First-principles data

## cubic rubidium aluminate (RbAlO2) (space group Fd-3m), (110) in-plane biaxial strain of -1.5%
PBE results
density ρ: 3.667 g/cm³
mean nearest-neighbour (NN) spacing: 2.132 angstrom
minimum first-shell coordination distance d_min of Al: 1.737 angstrom
longest center-to-vertex distance in the Al coordination polyhedron: 1.753 angstrom
ε_zz (z normal to the (110) plane): 0.933 %